Simulation summary

Crystal & Case & Method & Remark & Initial-state contribution to the O 1s binding energy shift from the average over O atoms in the defect-free film [eV] & Change in the atom's initial-state O 1s binding energy on introducing the defect [eV] \\
\hline
a-InGaZnO (In:Ga:Zn = 2:1:3) & O atom (bonded to 3 In and 1 Zn; 3.43 Å from the defect) at an O vacancy (charge +2; the missing O was bonded to 1 Ga and 2 Zn; nearest metals Zn at 2.0 Å, Ga at 2.4 Å, Zn at 2.7 Å, Zn at 2.8 Å and Ga at 3.3 Å) & r²SCAN & not checked against measurements; a learned potential made the glass; includes a lasting rearrangement of the glass; without the cell's charged background, about 0.2 eV higher per unit of positive charge; with the core hole its sign may differ & -0.31 & -0.09 \\